First-principles data

Formula & Symmetry & Case & Method & Remark & Result \\
\hline
surface reaction CH3NH2_ads → CH3NH_ads + H_ads on CoSi2(110), Co/Si termination & - & - & harmonic transition-state theory on rev-vdW-DF2 & this method missed its lab check on barriers & log10 k_f(200 °C) in s⁻¹ 4.7; log10 k_f(300 °C) in s⁻¹ 6.1; log10 k_f(400 °C) in s⁻¹ 7.1; log10 of the backward rate constant in site⁻¹ s⁻¹ at 300 °C and unit coverages 2.4; log10 of the reactive sticking coefficient at 300 °C -0.9 \\
bare Cu(111) & - & reaction MoCl5 → MoCl4* + Cl* at a full inhibitor layer of acetic acid (bound by AcOH → C2H3O2* + ½ H2; 6.7 per nm²), less one molecule per cell,, 1.48 nm² cell & r²SCAN+rVV10 & not checked against measurements; the inhibitors move aside, over an unknown barrier; the top may be a constrained point on the way into the layer & ΔE_TS (vs. separated reactants) -1.39 eV; change in transition-state energy on inhibition, inhibited minus uninhibited, most favourable site on each surface 2.18 eV \\
NbPd2 & Immm & - & r²SCAN & not checked against measurements & aa component of the squared intraband plasma frequency, (ħω_p,aa)² 50.4 eV²; (ħω_p,b)² 37.5 eV²; square of the intraband plasma energy along the c axis 20.0 eV² \\
NMe3 adsorbed on α-cristobalite SiO2(101) with 2.4 OSiMe3 and 2.4 OH per nm² & - & coverage 0.61 per nm², intact & rev-vdW-DF2//r²SCAN+rVV10 & not checked against measurements; distant slab atoms move, so it may depend on the cell's size; one of several forms of this termination & E_ads (negative for stable adsorption) -0.56 eV \\
amorphous Ga2O3 (a-Ga2O3) & - & O atom (bonded to 3 Ga; 2.91 Å from the defect) at an O vacancy (charge +2; the missing O was bonded to 3 Ga; nearest metals Ga at 1.8 Å, Ga at 2.2 Å, Ga at 2.4 Å, Ga at 2.4 Å and Ga at 3.2 Å) & r²SCAN & not checked against measurements; a learned potential made the glass; includes a lasting rearrangement of the glass; without the cell's charged background, about 0.2 eV higher per unit of positive charge; with the core hole its sign may differ & initial-state O 1s core-level binding energy shift relative to the O average in the defect-free film 0.20 eV; initial-state oxygen 1s core-electron binding energy minus that of the same atom without the defect 0.22 eV \\
cubic BAs & F-43m & Ge on B's site, charge +1, no free-carrier scattering, 1e20 defects/cm³, 300 K, relaxation-time approximation & r²SCAN + T-matrix and Boltzmann transport & this method missed its lab check on dopants that give free carriers & phonon frequency at 50% cumulative lattice thermal conductivity 4.8 THz; phonon MFP at 50% thermal conductivity accumulation 250 nm \\
Si-H bond breaking in Si(OH)2F-H (etchant: HF, solvent: water) & - & with 3 extra explicit water molecules and 1 M etchant, via an associative route & DLPNO-CCSD(T)/CBS//B3LYP-D4 plus ωB97M-V/SMD solvation & this method missed its lab check & free energy of the pre-reaction complex with respect to the isolated reactants at 25 °C 21.1 kJ/mol; Gibbs free energy of the first transition state (Si-F bond formation and 2 H transfers) relative to the separated reactants at 25 °C 42.0 kJ/mol; Gibbs free energy change for forming the intermediate adduct from the separated reactants at 25 °C 28.3 kJ/mol; free energy of the second transition state (Si–H bond breaking and hydrogen transfer) with respect to the isolated reactants at 25 °C 76.0 kJ/mol; free energy of the product complex with respect to the isolated reactants at 25 °C -85.4 kJ/mol \\
the gas-phase dissociative ionization e⁻ + SnCl3(NEtMe) → SnCl3 + NEtMe⁺ (rearranged) + 2 e⁻ & - & - & ωB97M-V//ωB97X-D3(BJ) & not checked against measurements & thermochemical threshold E_th(0 K) 7.68 eV \\
the gas-phase dissociative ionization e⁻ + CoI → Co + I⁺ + 2 e⁻ & - & - & ωB97M-V//ωB97X-D3(BJ) & not checked against measurements; includes a large, rough spin-orbit shift & thermochemical threshold E_th(0 K) 13.25 eV \\
Si-rich a-SiN:H with 13 at.% H (Si52N56H16 model) & - & reaction Si-H + H2O → Si-OH + H2 of one molecule with one Si-H bond, at one 1.49 Å bond picked as typical, with the attacked Si bonded to 1 H, 1 N and 2 Si, and the leaving H to 1 Si & rev-vdW-DF2 on r²SCAN+rVV10 geometries & the same calculation in r2SCAN+rVV10 missed its lab check on reaction energies; the glass is a bond-switching model & net reaction energy (zero at infinitely separated molecule and glass, byproduct evolved as free gas, exothermic negative) -0.93 eV \\
gaseous dichlorodioxomolybdenum (MoO2Cl2) & - & O atom (bonded to Mo; one of 2 alike), isolated molecule & HSE06 ΔSCF on r²SCAN+rVV10 geometries & its lab check passed, but lacked some of these elements & O 1s binding energy (referenced to the vacuum level, calibrated to one measured line) 538.44 eV; E_B(O 1s) − E_B(O 1s of O bonded to 2 H in gas-phase H2O) -1.46 eV \\
Gd,Sc-codoped polar orthorhombic (Pca2_1) ZrO2 with Gd on 3.12% and Sc on 3.12% of the cation sites and compensating vacancies on 1.56% of the O sites & - & stress-free, single Zr30GdScO63 special quasirandom structure, collective polarization reversal through the Pbcm intermediate with oxygen crossing the cation planes & DFT-LDA & not checked against measurements & transition-state energy for polarization switching, relative to the initial polar state 132.4 meV per formula unit; total energy change on polarization reversal with the dopant configuration frozen 2.6 meV per formula unit; ½ΔP on switching, c-axis component 66.2 μC/cm² \\
tetragonal vanadium trialuminide (110) & I4/mmm & outer planes as cut: AlV/Al2/AlV/Al2 at depths of 0.0/1.3/2.7/4.0 Å, axes: 3.8 × 3.8 × 8.3 Å & RPBE//rev-vdW-DF2 & not checked against measurements & surface energy per unit area (at mid-range chemical potentials) 2.2 J/m2 \\
layer of NH adsorbates on the mixed Sc–Si termination of ScSi(010) (axis convention c < a < b) & - & simulation cell of 1.16 nm² in the surface plane & rev-vdW-DF2 & - & work function at an adsorbate density of 0.9 nm⁻² 2.98 eV; layer-averaged Bader charge of the adsorbates at a surface density of 0.9 nm⁻² -1.40 e; work function at an adsorbate density of 3.4 nm⁻² 2.72 eV; layer-averaged Bader charge of the adsorbates at a surface density of 3.4 nm⁻² -1.38 e; work function at an adsorbate density of 11.2 nm⁻² 2.31 eV; layer-averaged Bader charge of the adsorbates at a surface density of 11.2 nm⁻² -1.37 e \\
BHCl* dissociation to BH* + Cl* at the (110) surface of tungsten & - & - & rev-vdW-DF2 & this method missed its lab check & activation energy (E_a) relative to the adsorbed reactant state 0.40 eV \\
2H-molybdenum disulfide & P6_3/mmc & Ti_Mo center & r²SCAN+rVV10 & the spin is unsure & no. of unpaired e⁻ (charge 0) 0.0; no. of unpaired e⁻ (charge -1) 1; no. of unpaired e⁻ (charge -2) 0.0; local magnetic moment on the Ti atom in charge state -1, within its PAW sphere 0.10 μB \\